First-principles data

crystal & symmetry & method & atomic volume [Å^3/atom] \\
\hline
orthorhombic La2Pt2SiGe3 & #38 & DFT (PBEsol) & 20.3 \\